First-principles data

At the rev-vdW-DF2 level, the reaction Ir(cyclo[CH2CHCHCHCHCH])(EtCp)* → Ir(EtCp)* + cyclo[CH2CHCHCHCHCH]* on Ir(111) (remark: this method missed its lab check) shows an energy barrier for the surface reaction from the adsorbed initial state of 0.58 eV.
According to r²SCAN, an O atom (bonded to 3 In and 1 Zn; 2.66 Å from the defect) at an O vacancy (charge +2; the missing O was bonded to 2 In and 1 Zn; nearest metals Zn at 2.1 Å, In at 2.2 Å, In at 2.3 Å, In at 3.3 Å and Zn at 3.5 Å) in In-Ga-Zn oxide (amorphous, 2:1:3 metal atomic ratio) (remark: such values missed their lab check; a learned potential made the glass) has an electric quadrupole coupling constant C_Q of the O-17 nucleus of -2.03 MHz and a quadrupolar asymmetry of 0.77.
At the HSE06 ΔSCF on r2SCAN+rVV10 geometries level, a surface Hf atom (bonded to 6 O, and to I of the adsorbate; 1.8 Å below the adsorbate-free surface's top heavy atom; one of 3 alike) beside reacted HfI4 (split into HfI3 (on Hf and O) and I (on Hf)) on HfO₂(-111) (monoclinic, hydroxylated, 2.3 terminal OH nm⁻² + 2.3 bridging OH nm⁻²) (coverage 0.76 per nm²) (remark: its lab check passed, but had no case like this; its calibration, in a metal, may not carry over; other products may be lower; less sure for a transition metal in a compound) shows a Hf 4f7/2 core-level binding energy (CLBE, from the surface's pre-adsorption vacuum level, aligned to one measured peak) of 21.40 eV.
At the transition-state theory on HSE06-D3(BJ)//r2SCAN+rVV10 level, the reaction O-H* + MoO2Cl2 → O-MoO2Cl* + HCl at a full inhibitor layer of acetic acid (bound by AcOH + OH* → C2H3O2* + H2O; 4.5 per nm²), less one molecule per cell, on hydroxylated m-ZrO₂(-111) slab carrying 4.5 bridging OH per nm² (1.33 nm² cell, gas at 10 Pa) (remark: not checked against measurements; with estimated vibrations) shows an Arrhenius Ea of the reaction from the adsorbed state at 400 °C of 1.22 eV, a log10 of the forward rate constant from the adsorbed state (s⁻¹) at 400 °C of 4.1 and a log10 of the reaction probability at 400 °C of 0.0.
At the DD-PBE0 on HSE06 geometries level, C on Si's site next to a vacancy of Si in diamond cubic Si in Fd-3m (charge +1, spin 1/2, about C3v symmetry) (remark: sensitive to the k-mesh) shows a total carbon spin population of 0.45 electrons and a total silicon spin population of 0.55 electrons.
At the r2SCAN ΔSCF on r2SCAN+rVV10 geometries level, an F atom (in CHF2; bonded to C; one of 2 alike) of reacted CF2 (turned into CHF2 (with H from the slab, on Si)) on 4H-SiC(0001), with one H on each top Si atom (coverage 1.02 per nm²) (remark: not checked against measurements; other products may be lower) shows a F 1s binding energy shift relative to F bonded to C in gas-phase CF₂ of -3.91 eV, a F 1s initial-state shift vs. C-bound F in CF₂(g) of -1.81 eV and a final-state relaxation contribution to the F 1s chemical shift from fluorine bonded to carbon in the free CF₂ molecule of -2.10 eV.
At the r2SCAN+rVV10 level, the reaction Hf(NEtMe)4 → C12H31HfN4* + H* (by C-H scission; Hf(NEtMe)4 = tetrakis(ethylmethylamido)hafnium) at a full inhibitor layer of pyridine (bound by pyridine → C5H4N* + ½ H2; 4.7 per nm²) on bare Cu(111) (1.48 nm² cell) (remark: the inhibitors move aside, over an unknown barrier) shows a transition-state C–H distance (reacting atoms) of 1.87 Å, a transition-state H–Cu distance (reacting atoms) of 1.61 Å and a transition-state C–Cu distance (reacting atoms) of 2.26 Å.
At the r2SCAN+rVV10 level, one N2 molecule in amorphous SiOCN with 11% H (modelled as Si40O40N18C10H14) (at one cell's lowest site, centred 2.8 Å from the nearest atom of the undisturbed glass, closest contact N to H 2.56 Å, at rest) (remark: the glass is a bond-switching model; for the intact gas, which may also react with the glass) shows a net Bader charge on the molecule of -0.01 e, a bond distance within the molecule of 1.112 Å, a maximum displacement magnitude among the glass matrix atoms of 0.07 Å and a ΔE_strain of the amorphous host of 0.00 eV.
At the HSE06 on r2SCAN geometries level, a Zn atom (neighbours O at 1.98, 1.99 and 2.01 Å; H at 1.73 Å; nearest metal Ga at 3.13 Å; 1.73 Å from the defect) at interstitial H (charge -1; as H on metal; nearest metals Zn at 1.7 Å, Zn at 1.8 Å, Zn at 3.5 Å, Ga at 3.6 Å and In at 3.7 Å) in amorphous InGaZnO4 of low density (5.24 g/cm³) (remark: such values missed their lab check; a learned potential made the glass; usually not the lowest form at this charge; includes a lasting rearrangement of the glass) shows a ⁶⁷Zn quadrupole coupling C_Q (eQV_zz/h) of -9.2 MHz and a quadrupolar asymmetry of 0.22.
At the HSE06 on r2SCAN geometries level, an In atom (bonded to 5 O and 1 H; to 5 O without the defect; 2.03 Å from the defect) at interstitial H (charge -1; as H on metal; nearest metals Ga at 1.8 Å, In at 2.0 Å, Zn at 2.5 Å, In at 3.1 Å and Ga at 3.2 Å) in amorphous In-Ga-Zn oxide (In:Ga:Zn = 2:1:1) (remark: such values missed their lab check, which had only other elements; a learned potential made the glass; usually not the lowest form at this charge) shows a C_Q(¹¹⁵In) of 111 MHz.
According to r2SCAN+rVV10, interstitial Ru in In3AlAs4 in P-43m (an ordered alloy) has a shortest Ru–Al separation, defect charge +2 of 2.58 Å, a shortest Ru–Al separation, defect charge +1 of 2.52 Å and a shortest Ru–Al separation, defect charge 0 of 2.46 Å.
According to scalar-relativistic PBE0, an isolated pair of neutral Co and Ir atoms (lowest electronic state found, classical scattering by the repulsive part of the potential, by centre-of-mass energy) (remark: not checked against measurements) has an elastic momentum-transfer cross section Qm at 100 eV of 4.04 Å², an elastic momentum-transfer cross section Qm at 300 eV of 2.68 Å², an elastic momentum-transfer cross section Qm at 1000 eV of 1.57 Å² and an elastic momentum-transfer cross section Qm at 3000 eV of 0.888 Å².